WC predicts that full-Heusler NbRu2Ga has a density of electronic states g(E) within roughly 0.2 eV on either side of the Fermi level of 0.072 states/eV per atom.
OFR2 predicts that TiSnS2Se2 in Pm (at 6 GPa) has a density of electronic states g(E) within roughly 0.2 eV on either side of the Fermi level of 0.228 states/eV per atom.
TM predicts that tetragonal Hf4 Rh1 Zn1 in P4/mmm (+1% biaxial strain in the (001) plane) has a density of electronic states g(E) within roughly 0.2 eV on either side of the Fermi level of 0.610 states/eV per atom, a strain energy Es of 1.998 meV per atom and a mean in-plane normal stress in the tension-positive convention of 1.947 GPa.
HISS gives hexagonal Al3 Ru1 Sc3 Sn2 in P-62m a density of electronic states g(E) within roughly 0.2 eV on either side of the Fermi level of 0.176 states/eV per atom.
v2-sregTM predicts that monoclinic Al3 As2 In1 N2 in Cm (on the lattice of GaAl3N2As2) has a density of electronic states g(E) within roughly 0.2 eV on either side of the Fermi level of 0.058 states/eV per atom.
HSE06 gives tetragonal Al1 Cu2 Ta1 in P4/mmm (remark: doubtful) a density of electronic states g(E) within roughly 0.2 eV on either side of the Fermi level of 0.396 states/eV per atom and an average vF of 7.310 10⁵ m/s.
HSE06 predicts that tetragonal Mn1 Sb1 Ti1 in P4/nmm has a density of electronic states g(E) within roughly 0.2 eV on either side of the Fermi level of 0.263 states/eV per atom.
WC gives orthorhombic Ir1 Pt1 W2 in Pmm2 a density of electronic states g(E) within roughly 0.2 eV on either side of the Fermi level of 0.483 states/eV per atom and an average vF of 5.491 10⁵ m/s.
PBEsol predicts that rhombohedral Au1 Pt1 in R-3m (on the lattice of PtPd) has a density of electronic states g(E) within roughly 0.2 eV on either side of the Fermi level of 0.582 states/eV per atom and an average vF of 6.630 10⁵ m/s.
LDA gives trigonal Re3 S5 Se1 in P3m1 (remark: doubtful: it relaxed to a cell whose proportions differ from the given one's by over 8%) a density of electronic states g(E) within roughly 0.2 eV on either side of the Fermi level of 0.703 states/eV per atom.
LDA predicts that monoclinic Au1 Cu2 Pd1 Pt1 in Cm has a density of electronic states g(E) within roughly 0.2 eV on either side of the Fermi level of 0.459 states/eV per atom.
optPBE-vdW predicts that monoclinic Cu3 In1 Y2 in Cm has a density of electronic states g(E) within roughly 0.2 eV on either side of the Fermi level of 0.621 states/eV per atom.
GW (G₀W₀@PBEsol) gives hcp Al in P63/mmc (+1.6% uniaxial strain along [0001], other dimensions held) (remark: doubtful: the k-mesh, or the interpolation on it, may be too coarse) a density of electronic states g(E) within roughly 0.2 eV on either side of the Fermi level of 0.419 states/eV per atom.
LDA predicts that tetragonal Cu1 Mg2 Sc3 in P4/mmm has a density of electronic states g(E) within roughly 0.2 eV on either side of the Fermi level of 1.072 states/eV per atom.
LDA predicts that TiHf3Mo2C3 in P3m1 has a density of electronic states g(E) within roughly 0.2 eV on either side of the Fermi level of 0.981 states/eV per atom.
HSE06 predicts that hexagonal Ge2 Pd6 S1 in P-62m has a density of electronic states g(E) within roughly 0.2 eV on either side of the Fermi level of 0.283 states/eV per atom.
r2SCAN+SOC predicts that rhombohedral Ba1 Li2 Pd1 in R-3m (on the lattice of BaPdAg2) has a density of electronic states g(E) within roughly 0.2 eV on either side of the Fermi level of 0.576 states/eV per atom and an average vF of 3.722 10⁵ m/s.
HSE06 predicts that BaLaAl2Ge2 in P-3m1 has a density of electronic states g(E) within roughly 0.2 eV on either side of the Fermi level of 0.397 states/eV per atom.
r²SCAN predicts that cubic Al1 Cu1 Ga1 in F-43m has a density of electronic states g(E) within roughly 0.2 eV on either side of the Fermi level of 0.256 states/eV per atom, an average vF of 12.49 10⁵ m/s, a directionally averaged bare plasma frequency of 8.400 eV and a ρ × λ (directional average) of 9.222 10⁻¹⁶ Ω m².
PBEsol gives AuSn in Pm-3m a density of electronic states g(E) within roughly 0.2 eV on either side of the Fermi level of 0.418 states/eV per atom, an average vF of 12.48 10⁵ m/s, a directionally averaged bare plasma frequency of 9.246 eV, a ρ × λ (directional average) of 7.534 10⁻¹⁶ Ω m² and a relative total energy (P63/mmc phase taken as zero) of 152.1 meV per atom.
HSEsol gives orthorhombic Al1 Bi3 Ga3 N1 in Pmm2 a density of electronic states g(E) within roughly 0.2 eV on either side of the Fermi level of 0.236 states/eV per atom.
BLYP gives rhombohedral N2 V1 Zn1 in R-3m a density of electronic states g(E) within roughly 0.2 eV on either side of the Fermi level of 0.709 states/eV per atom and an average vF of 2.462 10⁵ m/s.
PBEsol predicts that trigonal S3 Sc2 Y1 in P-3m1 has a density of electronic states g(E) within roughly 0.2 eV on either side of the Fermi level of 0.465 states/eV per atom, a G_VRH of 55.57 GPa, a polycrystalline Young's modulus (Hill) of 142.2 GPa, a stiffness matrix element C11 of 177.6 GPa, a stiffness matrix element C12 of 56.71 GPa and a stiffness matrix element C13 of 87.16 GPa.
MS-B86bl predicts that VNb in Cmmm (on the lattice of TaNb) has a density of electronic states g(E) within roughly 0.2 eV on either side of the Fermi level of 2.030 states/eV per atom and an average vF of 3.455 10⁵ m/s.